Computed values

Q: What does optB88-vdW give for a sheet of W3S4Se2 (Cm) (2 layers)?
A: The average electron effective mass is 0.35 m₀.

Q: What does DFT (PBEsol) give for the (010) surface of NbO5Ta (Cm) (thickness t = 9.6 Å)?
A: The E_vac − E_VBM is 6.19 eV.

Task: estimate the DFT (PBE) result for Al3Au (Pm-3m).
Answer: D(E) averaged from about 0.4 eV below to about 0.4 eV above E_F 0.414 states/eV per atom

Task: estimate the DFT (PBEsol) result for the (11-20) surface of CoCu (R-3m) (thickness t = 8.6 Å).
Answer: D(E) averaged from about 0.2 eV below to about 0.2 eV above E_F 1.024 states/eV per atom, spin polarisation in the vicinity of the Fermi level -64.18 % and maximum spin magnetic moment on a single atom 1.806 μB